Task: estimate the r2SCAN result for LuTiSi (space group P4/nmm).
Answer: magnetisation 0.10 T and spin polarisation at Fermi level -33 %

Task: estimate the r²SCAN+U+rVV10 result for Al2TiI4Br4 (space group C2/m).
Answer: band centre from the valence band top (filled shells, Br 4p) -3.02 eV

Q: What does r2SCAN give for aluminium tantalate (AlTaO4) (space group P2_1/c)?
A: The shear modulus is 129 GPa, the Young's modulus is 327 GPa, the Poisson ratio is 0.27, the density is 7.27 g/cm³, the hydrostatic bulk modulus is 232 GPa and the universal anisotropy index is 0.96.
As measured, AlTaO4 (alumotantite, Pbcn) has a density of 7.47 g/cm³.

Q: What does r2SCAN give for TiNbAs2 (space group P-3m1)?
A: The hydrostatic bulk modulus is 129 GPa.

Task: estimate the r2SCAN result for Ba5Sr6Ca (space group Immm).
Answer: hydrostatic bulk modulus 10.7 GPa

Task: estimate the r2SCAN result for Y2CrNiSi2C (space group Cm).
Answer: elastic constant (C11) 250 GPa, elastic constant (C12) 63.3 GPa, elastic constant (C13) 56.4 GPa, elastic constant (C22) 238 GPa, elastic constant (C23) 94.0 GPa and elastic constant (C33) 208 GPa

Q: What does r2SCAN give for YCuOS (space group P2_1)?
A: The nearest neighbours (Cu–S) is 2.12 Å and the nearest neighbours (Y–O) is 2.24 Å.

Q: What does r²SCAN+rVV10 give for K3Na3MgBr8 (space group R-3m)?
A: The electrons per atom (filled shells, K 3p) is 6.0, the band centre from the valence band top (filled shells, K 3p) is -11.60 eV, the electrons per atom (filled shells, Br 4p) is 5.8 and the band centre from the valence band top (filled shells, Br 4p) is -0.83 eV.

Task: estimate the r²SCAN + SOC result for PbCdOCl2 (space group P2_1/c).
Answer: valence spin splitting 0.00 meV, valence spin splitting coefficient α 0.00 eV Å, conduction spin splitting 0.00 meV and conduction spin splitting coefficient α 0.00 eV Å

Q: What does r²SCAN+rVV10 give for Tb2SnI2 (space group R-3m)?
A: The volume is 35.0 Å³ per atom.

Task: estimate the r²SCAN+rVV10 result for CsRbIn2Br8 (space group I-4).
Answer: electrons per atom (filled shells, Cs 5p) 6.0, band centre from the valence band top (filled shells, Cs 5p) -6.21 eV, electrons per atom (filled shells, Rb 4p) 6.0, band centre from the valence band top (filled shells, Rb 4p) -8.97 eV, electrons per atom (filled shells, In 5s) 0.9 and band centre from the valence band top (filled shells, In 5s) -5.52 eV

Task: estimate the r²SCAN+rVV10 result for BaCaNi3 (space group P3m1).
Answer: width of hyperbolic range 0.00 eV and mean interband ε2 from 800 to 2500 nm 33

Task: estimate the r²SCAN + SOC result for YInSe3 (space group R3m).
Answer: valence split off energy 0.37 eV, valence spin splitting 0.00 meV, conduction spin splitting 10 meV and conduction spin splitting coefficient α 0.38 eV Å

Q: What does r²SCAN+rVV10 give for CsLiY2S4 (space group Cmcm)?
A: The electron effective mass is 0.58 electron masses.

Task: estimate the r2SCAN result for Ta4Co2N (space group Fd-3m).
Answer: volume 13.8 Å³ per atom

Q: What does r2SCAN give for Sr2AgAu3As4 (space group P-4m2)?
A: The reflectance (450 nm) is 38 %, the reflectance (550 nm) is 39 %, the reflectance (633 nm) is 42 % and the reflectance (650 nm) is 44 %.